PBEsol run on Na3In3Se2S4 in C2/m finished: transverse sound velocity v_t of the polycrystalline aggregate = 2.365 km/s, Debye temperature from elastic constants = 280.4 K
PBEsol run on ScTaO4 in C2/m finished: transverse sound velocity v_t of the polycrystalline aggregate = 3.054 km/s, Debye temperature from elastic constants = 429.0 K
SevenNet-l3i5 (machine-learned potential) run on monoclinic lutetium scandium sulfide LuSc2S4 in C2/m, monoclinic finished: transverse sound velocity v_t of the polycrystalline aggregate = 2.767 km/s, Debye temperature from elastic constants = 330.1 K
PBEsol run on FrBr2 in C2/m finished: transverse sound velocity v_t of the polycrystalline aggregate = 0.956 km/s, Debye temperature from elastic constants = 89.08 K
MACE-MPA-0 (machine-learned potential) run on monoclinic Cd3SbBr2Cl in Pm, monoclinic finished: transverse sound velocity v_t of the polycrystalline aggregate = 1.011 km/s, Debye temperature from elastic constants = 99.51 K
PBEsol run on hexagonal Al3PAs2 in P63mc, hexagonal finished: transverse sound velocity v_t of the polycrystalline aggregate = 3.492 km/s, Debye temperature from elastic constants = 412.9 K
SevenNet-0 (machine-learned potential) run on Al2Si2SO5 in Cm finished: transverse sound velocity v_t of the polycrystalline aggregate = 3.960 km/s, Debye temperature from elastic constants = 571.5 K
PBEsol run on triclinic CsC4N3 in P-1, triclinic finished: transverse sound velocity v_t of the polycrystalline aggregate = 1.024 km/s, Debye temperature from elastic constants = 119.7 K
MACE-MPA-0 (machine-learned potential) run on orthorhombic potassium rubidium palladium hydride KRbPdH2 in Cmcm, orthorhombic finished: transverse sound velocity v_t of the polycrystalline aggregate = 1.380 km/s, Debye temperature from elastic constants = 162.8 K
PET-OMat-S (machine-learned potential) run on triclinic magnesium zinc cadmium telluride MgZn3CdTe5 in P1, triclinic finished: transverse sound velocity v_t of the polycrystalline aggregate = 1.864 km/s, Debye temperature from elastic constants = 195.8 K
PBEsol run on Pb2Sn2CdTe5 in P3m1 finished: transverse sound velocity v_t of the polycrystalline aggregate = 1.559 km/s, Debye temperature from elastic constants = 161.8 K
MACE-MPA-0 (machine-learned potential) run on monoclinic Mg2HfGe3O10 in Cm, monoclinic finished: transverse sound velocity v_t of the polycrystalline aggregate = 3.549 km/s, Debye temperature from elastic constants = 519.9 K